Crystal & Symmetry & System & Functional & Result \\
\hline
monoclinic Mg3Cd3Zn2O8 & C2/m, No. 12 & aluminum dopant on a zinc site, 1 in 4 & DFT-r2SCAN & unit-cell edge length a 20.48 Å; b-axis lattice constant 3.078 Å; c-axis length 5.560 Å; average distance from the dopant site to its 6 nearest neighbors 1.996 Å; atomic volume change ΔΩ/Ω0 0.556 % \\
orthorhombic In4GaP4Sb & Imm2, No. 44 & - & DFT-PBEsol & unit-cell edge length a 4.181 Å; b-axis lattice constant 4.183 Å; c-axis length 29.62 Å; density 4.967 g/cm³; average nearest-neighbor distance 2.534 Å; min. internuclear distance 2.429 Å \\
orthorhombic W3MoS6Se2 & Imm2, No. 44 & chlorine dopant on a selenium site, 1 in 4 & r²SCAN+D3(BJ) & unit-cell edge length a 3.189 Å; b-axis lattice constant 25.09 Å; c-axis length 5.513 Å; average distance from the dopant site to its 3 nearest neighbors 2.513 Å; atomic volume change ΔΩ/Ω0 -1.380 % \\
tetragonal CoGa4Al & I4/mcm, No. 140 & - & DFT-r2SCAN & unit-cell edge length a 6.276 Å; c-axis length 9.345 Å \\
tetragonal La2Ag3CuSn4 & P-4m2, No. 115 & - & DFT-PBEsol & unit-cell edge length a 4.543 Å; c-axis length 11.26 Å \\
orthorhombic Ga2AlSb3 & Cmc21, No. 36 & - & DFT-r2SCAN & unit-cell edge length a 13.01 Å; b-axis lattice constant 7.496 Å; c-axis length 7.143 Å \\
hexagonal Co4NiCu & P-6, No. 174 & - & DFT-PBEsol & unit-cell edge length a 4.258 Å; c-axis length 4.023 Å \\
Y2FeGa6 & Fm-3m & - & DFT-PBEsol & unit-cell edge length a 8.564 Å; density 6.894 g/cm³; average nearest-neighbor distance 2.529 Å; min. internuclear distance 2.383 Å \\